Simulation summary

tetragonal CoFeEuP2 (I-4m2) by rMS-RPBEl → density of states within about 0.2 eV of the Fermi level 0.675 states/eV per atom, spin polarisation near the Fermi level 35.44 %, largest spin moment on one atom 6.530 μB
CoRh2In (Fm-3m) by GGA-PBEsol → density of states within about 0.2 eV of the Fermi level 1.372 states/eV per atom, mean Fermi velocity 1.409 10⁵ m/s, spin polarisation near the Fermi level -87.02 %, shear modulus (Hill average) 49.03 GPa, Young's modulus (Hill average) 136.1 GPa, elastic constant C11 229.1 GPa
rhombohedral CuGeSbTe (R3m) by r2SCAN+D3(BJ)-ATM → density of states within about 0.2 eV of the Fermi level 0.174 states/eV per atom, mean Fermi velocity 5.095 10⁵ m/s
rhombohedral Al5P3BiSb (R3m) by DFT-LDA → density of states within about 0.2 eV of the Fermi level 0.071 states/eV per atom
tetragonal InZnSr4 (P4/mmm), +2.4% uniaxial strain along [001] by PBEsol+D3(BJ) → density of states within about 0.2 eV of the Fermi level 0.843 states/eV per atom
3R-NbSe2, -0.5% uniaxial strain along [11-20] by rVV10 → density of states within about 0.2 eV of the Fermi level 0.988 states/eV per atom, mean Fermi velocity 2.246 10⁵ m/s, energy relative to the unstrained cell 0.198 meV/atom, uniaxial stress, positive in tension -0.588 GPa
rhombohedral PtV2C (R3m) by r2SCAN meta-GGA → density of states within about 0.2 eV of the Fermi level 0.689 states/eV per atom, mean Fermi velocity 3.101 10⁵ m/s
monoclinic Zr2P2O (C2/m), -1% biaxial strain in the (100) plane by HISS+SOC → density of states within about 0.2 eV of the Fermi level 0.065 states/eV per atom, energy relative to the unstrained cell 2.884 meV/atom, mean in-plane stress, positive in tension -2.454 GPa
hexagonal Pt3Nb (P6_3/mmc), on the lattice of NbIr3 by HSE06 hybrid DFT → density of states within about 0.2 eV of the Fermi level 0.412 states/eV per atom
tetragonal CrTa3 (P4/mmm), +1% biaxial strain in the (100) plane by GGA-PBEsol → density of states within about 0.2 eV of the Fermi level 1.223 states/eV per atom, mean Fermi velocity 4.370 10⁵ m/s, energy relative to the unstrained cell 2.390 meV/atom, mean in-plane stress, positive in tension 2.208 GPa
rhombohedral CoIr2Ba (R3m) by vdW-DF-C09 → density of states within about 0.2 eV of the Fermi level 0.942 states/eV per atom, mean Fermi velocity 2.615 10⁵ m/s, spin polarisation near the Fermi level -12.73 %, largest spin moment on one atom 1.464 μB
hexagonal CuCaP (P6_3/mmc) by MS1 → density of states within about 0.2 eV of the Fermi level 0.087 states/eV per atom
tetragonal Ga2CdTi (P4/mmm) by GGA-PBEsol → density of states within about 0.2 eV of the Fermi level 0.366 states/eV per atom, mean Fermi velocity 5.756 10⁵ m/s, shear modulus (Hill average) 54.83 GPa, Young's modulus (Hill average) 140.1 GPa, elastic constant C11 173.8 GPa, elastic constant C12 73.82 GPa
rhombohedral Zr2CuN (R3m) by optB86b-vdW → density of states within about 0.2 eV of the Fermi level 0.478 states/eV per atom, mean Fermi velocity 2.890 10⁵ m/s
cubic AlCuNiTi (F-43m), +1% biaxial strain in the (001) plane, other dimensions held by GGA-PBEsol → density of states within about 0.2 eV of the Fermi level 0.522 states/eV per atom, mean Fermi velocity 3.118 10⁵ m/s, energy relative to the unstrained cell 2.773 meV/atom, mean in-plane stress, positive in tension 3.362 GPa
rhombohedral InGa2B2Bi5 (R3m) by HSE12s → density of states within about 0.2 eV of the Fermi level 0.131 states/eV per atom
cubic WVNbTi (F-43m) by r2SCAN meta-GGA → density of states within about 0.2 eV of the Fermi level 1.608 states/eV per atom, mean Fermi velocity 3.859 10⁵ m/s, Drude plasma energy (mean over directions) 6.909 eV, resistivity times mean free path, ρλ (mean over directions) 4.568 10⁻¹⁶ Ω m²
WPt3 (P4/mmm) by HSE06 hybrid DFT → density of states within about 0.2 eV of the Fermi level 0.483 states/eV per atom, mean Fermi velocity 8.261 10⁵ m/s
cubic Cu3AsSe4 (P-43m), at 1 GPa by r2SCAN meta-GGA → density of states within about 0.2 eV of the Fermi level 0.351 states/eV per atom
tetragonal GaCu2Ti (P4/mmm) by OFR2 → density of states within about 0.2 eV of the Fermi level 0.943 states/eV per atom, mean Fermi velocity 3.260 10⁵ m/s
orthorhombic SnCu2Te3 (Imm2), -0.8% biaxial strain in the (001) plane by r2SCAN-L → density of states within about 0.2 eV of the Fermi level 0.108 states/eV per atom
HfNbRuZn (I4/mmm), +2.25% shear strain between [001] and [110] by HISS → density of states within about 0.2 eV of the Fermi level 0.426 states/eV per atom, energy relative to the unstrained cell 1.957 meV/atom, shear stress 1.728 GPa
orthorhombic In4LaCa (Imm2) by rVV10 → density of states within about 0.2 eV of the Fermi level 0.579 states/eV per atom
orthorhombic InTi3C (Cmmm), on the lattice of Ti3InN by MVS → density of states within about 0.2 eV of the Fermi level 0.512 states/eV per atom